Al2 As3 F15 [P31m] / HSE06 / calculated energy gap: 7.13 eV
MnS2 [I-42d], (100) surface / r2SCAN+rVV10 / surface energy σ: 0.25 J/m2
strontium gallium bismuth arsenide (SrGa2BiAs) [P2/m] / r2SCAN+rVV10 / cell volume per atom: 27.6 Å^3/atom
silver tin telluride (Ag2SnTe3) [Fddd] / r2SCAN+rVV10 / mass density: 7.59 g cm⁻³ / signed distance to the hull of all other phases (positive above): 26 meV per atom / cohesive energy: 3.02 eV/atom / Fermi-level density of states: 0.54 per eV per atom
PdF2-type MgF2 / r2SCAN0 / calculated lowest direct bandgap: 10.95 eV / mass density: 3.51 g cm⁻³ / signed distance to the hull of all other phases (positive above): 60 meV per atom [experimental value: MgF2 (P42/mnm): optical gap = 11.8 eV (single crystal, approximate one-photon absorption edge); MgF2 (sellaite, P42/mnm): density = 3.17 g/cm³]
niobium manganese zinc silicide (Nb3Mn3ZnSi2) [P-62m] / r²SCAN / bulk elastic modulus: 149 GPa
As2 Ca3 Mg2 S2 [P2_1/m] / r²SCAN / magnetization M: 0.00 μB per atom
As2 La1 Mn2 Nd1 Te2 [P3m1] / HSE06 (remark: 4f levels left out) / calculated lowest direct bandgap: 1.57 eV / calculated band gap including spin-orbit coupling: 0.67 eV
intermetallic PuCuHg [Imma] / r²SCAN / cell volume per atom: 20.8 Å^3/atom
sodium niobium oxide (NaNbO3) [P6_3/mmc] / r²SCAN / formation energy: -2.54 eV/atom [experimental value: NaNbO3 (Pbcm): formation enthalpy = -2.7277 eV/atom (298 K)]
titanium vanadium oxide (TiVO2) [P-6] / HSE06 / cell volume per atom: 10.3 Å^3/atom
manganese chromium telluride (Mn2CrTe3) [Ibam] / r²SCAN / cell volume per atom: 29.0 Å^3/atom
As2 Ca1 O6 [P-31m] / r2SCAN+rVV10 / magnetization M: 0.00 μB per atom
ScMnSi2 [Pmmn] / r²SCAN / magnetization M: 0.00 μB per atom
intermetallic PdAu [I4_1/amd] / r²SCAN / formation energy: -0.11 eV/atom
intermetallic LiMnPtSn [F-43m] / r²SCAN / magnetization M: 1.03 μB per atom